ordered Sc0.75Al0.25N [Cmmm, #65] by r2SCANh → calculated widest gap near the Fermi level 1.233 eV, calculated gap between filled and empty levels 1.233 eV
MgZnSiO4 [Imma, #74], neutral Si_{Zn} defect, supercell of 28 atoms by HSE06@PBE → calculated widest gap near the Fermi level 2.878 eV, calculated gap between filled and empty levels 2.878 eV
ScInO3 [R32, #155] by LDA → calculated widest gap near the Fermi level 2.770 eV, calculated gap between filled and empty levels 2.770 eV
ordered Cd0.5Zn0.5S [P3m1, #156], neutral V_{Cd} defect, supercell of 36 atoms by PBEsol (remark: doubtful: the moment doesn't fit the electron count, so bands are partly filled on this k-mesh) → calculated widest gap near the Fermi level 1.265 eV, calculated gap between filled and empty levels 0.000 eV
W2Mo2S5Se3 [P3m1, #156] by r2SCAN+D3(BJ) → calculated widest gap near the Fermi level 0.367 eV, calculated gap between filled and empty levels 0.367 eV
cubic sodium selenoantimonate [I-43m, #217], neutral V_{Se} defect, supercell of 32 atoms by PBE+D3 → calculated widest gap near the Fermi level 0.888 eV, calculated gap between filled and empty levels 0.888 eV
rhombohedral LaAlO3 [R-3c] by rSCAN → calculated widest gap near the Fermi level 4.549 eV, calculated gap between filled and empty levels 4.549 eV [experiment: band gap 5.6 eV (perovskite)]
YSc2Al2N5 [R3m, #160], neutral V_{Sc} defect (site 2 of 2), supercell of 40 atoms by PBEsol (remark: doubtful: the moment doesn't fit the electron count, so bands are partly filled on this k-mesh) → calculated widest gap near the Fermi level 0.236 eV, calculated gap between filled and empty levels 0.000 eV